DFT results

Calculations on TaMo2ReS8 (Imm2, orthorhombic) with optB88-vdW yield an E_form of -1.13 eV per atom. Calculations on In3AlB2P6 (Cm, monoclinic) with PET-MAD-S 1.6 (machine-learned potential) yield an E_form of -0.14 eV per atom. Calculations on PbSi5C2Ge4 (Pm, monoclinic) with LAK (remark: doubtful: it includes the strain energy of another functional's geometry) yield an E_form of 0.43 eV per atom. Calculations on TaMoN (P4/nmm, tetragonal) with PET-OMat-S (machine-learned potential) yield an E_form of -0.78 eV per atom. Calculations on Dy3Ni2As2P2 (C2/c, monoclinic) with PBE yield an E_form of -1.08 eV per atom. With PBE, we obtain for In2GaSb3 (Imm2) an E_form of -0.13 eV per atom. With AM05, we obtain for ordered PbS0.5Se0.5 (P4/mmm, tetragonal) an E_form of -0.61 eV per atom. Calculations on Cd3SSe2 (Cc, monoclinic) with PBE yield an E_form of -0.62 eV per atom. Calculations on Co2OS (R-3m, rhombohedral) (in the ferromagnetic phase) with r2SCAN (remark: doubtful: it includes the strain energy of another functional's geometry) yield an E_form of -0.41 eV per atom. Calculations on LaYFe2O6 (Pmc21, orthorhombic) with PBE+U yield an E_form of -2.87 eV per atom. With LDA, we obtain for CdSnP2 chalcopyrite an E_form of -0.07 eV per atom. When it is measured, the formation enthalpy is -89.8 kJ/mol, or -0.233 eV/atom. With PET-MAD-S 1.6 (machine-learned potential), we obtain for Na4Au2SbAs (Amm2) an E_form of -0.57 eV per atom.